Computed values

According to r2SCAN, gallium monoarsenide (GaAs) [F-43m] ((001)[100] shear loading, all other σ_ij = 0) has a ΔV/V_0 at shear strain γ = 21% of 0.9 %, a ΔV/V_0 at shear strain γ = 24.5% of 0.9 %, a ΔV/V_0 at shear strain γ = 28% of 0.5 %, a ΔV/V_0 at shear strain γ = 29.9% of 0.2 %, a ΔV/V_0 at shear strain γ = 31.5% of -0.1 % and a ΔV/V_0 at shear strain γ = 33.2% of -0.6 %.

At the scalar-relativistic CCSD(T) level, an isolated pair of neutral Ca and Ag atoms (lowest electronic state found, head-on collision, by centre-of-mass energy) (remark: not checked against measurements) shows a r_min(E = 1 eV) of 2.073 Å, a r_min(E = 3 eV) of 1.894 Å, a r_min(E = 10 eV) of 1.619 Å, a r_min(E = 30 eV) of 1.349 Å, a r_min(E = 100 eV) of 1.056 Å and a r_min(E = 300 eV) of 0.816 Å.

At the PBEsol ΔSCF on r²SCAN+rVV10 geometries level, a C atom (in C4H4S; bonded to H and 2 C, and to Ru of the surface; one of 2 alike) of reacted thiophene (rearranged) on clean (0001) surface of ruthenium (adsorption density 0.99 nm⁻²) (remark: its lab check passed, but had no case like this; other products may be lower) shows a C 1s binding energy (referenced to the Fermi level, calibrated to one measured line) of 284.24 eV.

According to HSE06-D3(BJ)//r²SCAN+rVV10, RuO4 adsorbed on NH2-covered SiO2(101) in the α-cristobalite phase with an areal density of 4.9 NH2/nm² (supercell area of 1.63 nm²) (remark: not checked against measurements; the slab has a lower form; the surface is metastable, as it has a lower form) has a ΔE_ads for the molecularly adsorbed state (negative = stable) of -0.46 eV.

According to r²SCAN-D4//ωB97X-D3(BJ), the gas-phase dissociation BCl(NEtMe) → BCl + NEtMe (remark: not checked against measurements) has a ΔE_diss(0 K) of 3.83 eV.

According to LAK on r²SCAN geometries, an O atom (bonded to 1 In and 2 Zn; 3.21 Å from the defect) at an O vacancy (charge 0; the missing O was bonded to 3 In; nearest metals In at 1.9 Å, In at 2.0 Å, In at 3.0 Å, Zn at 3.3 Å and In at 3.6 Å) in amorphous InGaZnO4 of low density (4.75 g/cm³) (remark: such values missed their lab check; a learned potential made the glass) has a C_Q(¹⁷O) of 5.60 MHz.

According to ωB97M-V/C-PCM//B3LYP-D4, the aqueous reaction H2O + H16OSi10 (SMILES O[SiH]1[SiH]2[SiH2][SiH]3[SiH2][SiH]([SiH2]2)[SiH2][SiH]1[SiH2]3) → H18O2Si10 (SMILES O[SiH](O)[SiH]1[SiH2][SiH]2[SiH2][SiH2][SiH2][SiH]([SiH2]2)[SiH2]1) (undissociated molecules at 1 mol/L in pure water, no explicit solvent) (remark: checked against only a few measurements) has a ΔG_rxn at 25 °C of -61.1 kJ/mol.

At the HSE06 (partly with r²SCAN force constants) + T-matrix and Boltzmann transport level, a Si dopant on a Sb site (Si_Sb) in cubic gallium(III) antimonide (charge -1, defect conc. 1E20 cm-3, w/o free-carrier scattering) (remark: the same calculation in r2SCAN missed its lab check on dopants that give free carriers) shows an average phonon-defect scattering rate at 0.5 THz due to the mass difference only of 0.028 ns⁻¹, an average phonon-defect scattering rate at 1 THz due to the mass difference only of 0.48 ns⁻¹, an average phonon-defect scattering rate at 1.5 THz due to the mass difference only of 4.3 ns⁻¹, an average phonon-defect scattering rate at 2 THz due to the mass difference only of 20 ns⁻¹ and an average phonon-defect scattering rate at 3 THz due to the mass difference only of 41 ns⁻¹.

According to LAK, L12 Pt3Sn [Pm-3m] (crystal structure from r2SCAN) (remark: the lattice has imaginary phonons at 295 K in one or more functionals) has a G/A (ballistic) across (001) of 0.210 ×10¹⁵ S/m², a G/A (ballistic) across (110) of 0.237 ×10¹⁵ S/m² and a G/A (ballistic) across (111) of 0.240 ×10¹⁵ S/m².

According to LAK on r²SCAN geometries, an In atom (neighbours O at 2.07, 2.08, 2.14, 2.28 and 2.29 Å; nearest metal In at 3.04 Å; 2.19 Å from the defect) at an O vacancy (charge +1; the missing O was bonded to 4 In; nearest metals In at 2.1 Å, In at 2.2 Å, In at 2.4 Å, In at 2.5 Å and Ga at 3.4 Å) in amorphous In-Ga oxide (In:Ga = 2:1) (remark: a learned potential made the glass; it may ionize in a larger cell; this form is never the stable one in HSE06) has a l = 0 component of the spin population in the atom's PAW augmentation sphere of 0.022 electrons, a n_p↑ − n_p↓ within the atomic PAW sphere of 0.017 electrons and a d component of the site-projected spin magnetisation (PAW sphere) of 0.006 electrons.

At the rev-vdW-DF2//r²SCAN+rVV10 level, the reaction Hf(NMe2)4 → Hf(NMe2)3* + NMe2* (dissociative adsorption) on bare bixbyite In2O3(111) (surface supercell of 1.78 nm²) (remark: r2SCAN+rVV10 missed its lab check on barriers; a higher saddle may lie on the way; the saddle covers only a later part of the step) shows an activation energy from the adsorbed state of 0.73 eV, a TS energy vs. separated reactants of -1.90 eV and an overall energy barrier (largest rise from any state to a later one) of 0.73 eV.

According to RPBE//rev-vdW-DF2, the reaction Co(iPr-dad)2* → Co(CH3CH(CH3)NCHCHNC(CH3)CH3)(iPr-dad)* + H* on Al/Co-terminated CoAl(110) (iPr-dad: 1,4-diisopropyl-1,4-diazabutadiene) (remark: the program warned about an electronic state) has a transition-state energy relative to the gas-phase reactant of 1.64 eV.

According to ωB97M-V//PBE0-D3(BJ), the gas-phase reaction Ti(NMe2)(OMe)3 → Ti(NMe2)(OMe)2 + OMe (remark: not checked against measurements; unsure, as CCSD(T) disagrees) has a bond dissociation enthalpy, ΔH_298 of 379.1 kJ/mol, a Gibbs free energy change of the reaction at 298 K and 1 bar of 330 kJ/mol, a Gibbs free energy change of the reaction at 500 K and 1 bar of 293 kJ/mol and a Gibbs free energy change of the reaction at 700 K and 1 bar of 257 kJ/mol.

According to B3LYP-D4/C-PCM, the intermediate formed during Si–O scission of Si(OSiH3)3-OH (SiO2 model cluster) by H2PO4⁻ in water (3 further explicit waters, etchant at 1 mol/L, associative path; at this point: adduct) has a r(Si–O_leaving) of 1.700 Å.

At the r²SCAN+rVV10//rev-vdW-DF2 level, surface-bound CH3CHCH3 on silicon-terminated NiSi2(111) (remark: the same calculation in rev-vdW-DF2 missed its lab check) shows a formation energy ΔE_f with respect to gaseous CH4 and H2 of 1.05 eV.

At the PBE0-D3(BJ) level, the gas-phase reaction TaO(OiPr)3 → TaO(OiPr)2 + OiPr (remark: not checked against measurements) shows a bond dissociation enthalpy, ΔH_298 of 474.8 kJ/mol and a ΔS_rxn at 298 K and 1 bar of 216 J/(mol K).

According to r²SCAN+rVV10, the 180° ferroelectric domain wall parallel to (010) in the polar orthorhombic (Pca2_1) phase of Hf0.375Zr0.625O2 (tetragonal order parameter not reversed, polar layers in phase, one randomly generated arrangement with 216 sites) has a ⟨d(Zr)⟩ in the domain interior of 2.159 Å, a ⟨d(Hf)⟩ in the domain interior of 2.146 Å, an avg. Zr bond length, DW region of 2.177 Å and an avg. Hf bond length, DW region of 2.161 Å.

According to ωB97M-V//r²SCAN+rVV10, the reaction Ni* + 2 Cl* + 2 NH3(g) → Ni vacancy + NiCl2(NH3)2(g) at a top Ni atom (originally bonded to 5 Cl) on NiCl2(10-14) surface (cell area 1.44 nm²) (remark: not checked against measurements; another spin state is close in energy) has an overall reaction energy, normalized per atom removed of 1.16 eV.

At the r²SCAN+rVV10//rev-vdW-DF2 level, H atom transfer from adsorbed MoH2 to the Si-terminated Mo5Si3(110) surface, leaving MoH* (remark: the same calculation in rev-vdW-DF2 missed its lab check) shows an activation energy from the adsorbed reactant of 0.03 eV.

According to HSE06, LuNi4Sn [F-43m] (r2SCAN structure) has a ρ₀λ product (constant mean free path approximation) of 15.3 ×10⁻¹⁶ Ω m².

According to PBEsol, the Σ83 (735)[11-2] symmetric tilt grain boundary in rock-salt TiC (remark: not checked against measurements) has an interfacial energy of the grain boundary of 2.625 J/m².

According to PBEsol + non-self-consistent spin-orbit coupling on rescaled r²SCAN geometries, an unsupported (100) film with a thickness of 1.16 nm, made of iridium (Ir) [Fm-3m] (6 atomic planes, ordered array of 6.7 O adatoms per nm² on the upper surface, at 300 K, current flow in the [001] direction) (remark: not checked against measurements) has a Sharvin conductance per unit width with E_F shifted by -0.2 eV of 18.4 G₀/nm, a Sharvin conductance per unit width with E_F shifted by -0.1 eV of 17.9 G₀/nm, a Sharvin conductance per unit width with E_F shifted by +0.1 eV of 17.6 G₀/nm and a Sharvin conductance per unit width with E_F shifted by +0.2 eV of 18.3 G₀/nm.

At the r²SCAN+rVV10 level, adsorbed Li atom (Li_ad) on free-standing monolayer 1T-SnS2 (remark: depends on the cell's size; not checked against measurements) shows a zero-charge defect formation energy, bcc lithium metal reservoir of -1.24 eV.

At the rev-vdW-DF2 level, F in place of one W atom 4.6 Å below the W(100) surface (F relaxes off the site) (remark: this method missed its lab check on pure metals) shows a reaction energy for substituting F for W, consuming HF(g) and yielding ½ H2(g) and W(s) of 4.95 eV.